{"formula": "TaNbRu2", "sg": "P4/mmm, #123", "case": "(110) face, film thickness 8.7 Å", "xc": "optB86b-vdW", "remark": "doubtful: it includes the strain energy of another functional's geometry", "surface energy [J/m²]": 2.7}
{"formula": "indium sulphide (In2S3)", "sg": "R-3c, #167", "case": "(0001) face, film thickness 8.9 Å", "xc": "PBE", "surface energy [J/m²]": 0.0}
{"formula": "Al2BAs3", "sg": "P3m1, #156", "case": "(11-20) face, film thickness 9.5 Å", "xc": "PBE", "remark": "doubtful: it includes the strain energy of another functional's geometry", "surface energy [J/m²]": 0.5}
{"formula": "zinc orthosilicate phase II", "case": "(110) face, film thickness 7.5 Å", "xc": "rigid-ion Morse (force field)", "surface energy [J/m²]": 1.4}
{"formula": "PtZnSn2", "sg": "P-3m1", "case": "(10-10) surface, 3.8 Å film", "xc": "PBE", "surface energy [J/m²]": 0.6}
{"formula": "Ti2HfCN2", "sg": "Imm2, #44", "case": "(010) face, film thickness 4.3 Å", "xc": "PET-MAD-S 1.6 (machine-learned potential)", "surface energy [J/m²]": 1.8}
{"formula": "In3Al2P4Sb", "sg": "Cm, #8", "case": "(010) face, film thickness 4.1 Å", "xc": "PET-OMat-S+D3(BJ) (machine-learned potential)", "surface energy [J/m²]": 0.7}
{"formula": "Mg2SnZn3S3Se3", "sg": "P31m", "case": "(10-10) surface, 6.0 Å film", "xc": "PBE", "surface energy [J/m²]": 0.3}
{"formula": "Sc3In2N5", "sg": "C2/m, #12", "case": "(100) face, film thickness 9.3 Å", "xc": "LDA", "remark": "doubtful: it includes the strain energy of another functional's geometry", "surface energy [J/m²]": 3.2}
{"formula": "copper (Cu)", "case": "(001) face, film thickness 10.9 Å", "xc": "PBEsol+D3(BJ)", "remark": "doubtful: it includes the strain energy of another functional's geometry", "surface energy [J/m²]": 3.0, "experimental value": "Cu (Fm-3m): mean surface energy = 1.75 J/m² (in ultra high vacuum or helium)"}
{"formula": "FeSi-type ruthenium monosilicide", "sg": "P2_13, #198", "case": "(001) face, film thickness 4.7 Å", "xc": "RPBE", "remark": "doubtful: it includes the strain energy of another functional's geometry", "surface energy [J/m²]": 1.8}
{"formula": "rock-salt NbC", "sg": "Fm-3m", "case": "(001) surface, 9.0 Å film", "xc": "RPBE", "remark": "doubtful: it includes the strain energy of another functional's geometry", "surface energy [J/m²]": 1.2, "experimental value": "NbC (Fm-3m): mean surface energy = 2.35 J/m²"}